La3SeS2 in Immm was studied in PBE, where its avg. distance from Se to its 6 NNs equals 3.024 angstrom.

Within PBEsol, Mg6SeSTe4 in C2/m is found to have an avg. distance from Se to its 6 NNs of 2.792 angstrom and an avg. distance from S to its 6 NNs of 2.699 angstrom.

Nb5Se2S2 in C2/m was studied in PBEsol, where its avg. distance from Se to its 6 NNs equals 2.679 angstrom.